Computed values

Task: estimate the PET-OMAD-S (machine-learned potential) result for monoclinic Ge9Sn2Si in Cm, #8.
Answer: shear modulus (VRH average) 33.19 GPa, Young's modulus E in the Hill approximation 83.85 GPa, highest zone-center phonon frequency of the computed cell 367.8 cm-1, alloy formation enthalpy from the Cm parent compounds Ge3Si and Ge3Sn 5.144 meV per atom, ν (Hill average) 0.263 and theoretical Vickers hardness (H_v, empirical model) 5.011 GPa

Task: estimate the MACE-MPA-0 (machine-learned potential) result for cubic Ta12GaGe3 in Fm-3, #202.
Answer: shear modulus (VRH average) 80.45 GPa, Young's modulus E in the Hill approximation 209.6 GPa, highest zone-center phonon frequency of the computed cell 117.9 cm-1, alloy formation enthalpy from the Pm-3n parent compounds Ta3Ge and Ta3Ga -2.582 meV per atom, ν (Hill average) 0.303 and longitudinal acoustic velocity (polycrystalline average) 4.304 km s⁻¹

Task: estimate the PET-OMat-S (machine-learned potential) result for tetragonal InGa2Bi3 in I-4m2, #119.
Answer: shear modulus (VRH average) 15.34 GPa, Young's modulus E in the Hill approximation 39.91 GPa, elastic constant C11 57.41 GPa, elastic constant C12 16.21 GPa, elastic constant C13 26.92 GPa and elastic constant C33 45.80 GPa

Q: What does SevenNet-0+D3(BJ) (machine-learned potential) give for rhombohedral Sc4Zr2TiO12 in R-3, #148?
A: The shear modulus (VRH average) is 83.15 GPa, the Young's modulus E in the Hill approximation is 215.7 GPa, the elastic constant C11 is 336.2 GPa, the elastic constant C12 is 164.8 GPa, the elastic constant C13 is 131.3 GPa and the elastic constant C33 is 177.5 GPa.